First-principles data

## hydroxylated wurtzite ZnO(0001) (5.6 bridging OH/nm²), surface Zn atom (bonded to 4 O; 1.3 Å below the adsorbate-free surface's top heavy atom; one of 3 alike) beside intact adsorbed SiHCl3, adsorbate coverage of 0.92 per nm²
HSE06 ΔSCF on r2SCAN+rVV10 geometries results
remark: its lab check passed, but had no case like this; the slab has an unscreened polarization field; the slab's own field lowers the top's lines by roughly 0.2 eV against the substrate's; at best metastable, as a reacted form is lower; a bond of the surface opens
Zn 2p3/2 BE shift from the substrate signal: 0.71 eV